| crystal | system | method | remark | result |
|---|---|---|---|---|
| pristine (0001) face of the α polymorph of Al₂O₃ | ordered monolayer of the sulfonic acid C18H38O3S (R-SO3H → RSO3* + H*, R = octadecyl, H* on a surface anion), packing density 3.41 molecules/nm², 2 per supercell | rev-vdW-DF2 | this kind of calculation missed its lab check | monolayer thickness (from the uncoated surface's top atom to the molecules', not counting H) 17.4 Å |
| clean Si(001)-2×1 | reaction SiH2Cl2(g) → SiHCl2* + H* (dissociative adsorption; SiHCl2 goes to the Si atom and H to the Ga atom) at the two atoms of one dimer (bare Si and bare Ga), 2.36 nm² cell | RPBE//r2SCAN+rVV10 | r2SCAN+rVV10 missed its lab check on barriers | activation barrier (from the adsorbed state) 0.62 eV; transition-state energy (relative to the separated reactants) 0.75 eV; reverse barrier 1.40 eV; overall barrier (largest rise from any state to a later one) 0.75 eV |